Simulation summary

[r²SCAN+rVV10] AlN(10-10), with one NH2 on each top Al and one H on each top N, surface N atom (bonded to 3 Al, and to Al of the adsorbate; 1.7 Å below the adsorbate-free surface's top heavy atom) beside the adsorbed product of the step N-AlMe(OiPr)* + NH3 → N-Al(NH2)(OiPr)* + CH4 (earlier: AlMe2(OiPr) monomer binds at N-H and loses Me as CH4), coverage 1.08 per nm² (remark: the product may have lower forms): distance from N to its nearest bonded Al neighbour = 1.88 Å, maximum N–Al bond length = 1.90 Å, N–Al(ads) bond length = 1.90 Å